First-principles data

Nb3IrRu2 (P4/mmm, #123); r²SCAN; calculated bandgap: 0.00 eV
TiMo2CN2 (P3m1, #156); GGA-PBEsol; calculated bandgap: 0.00 eV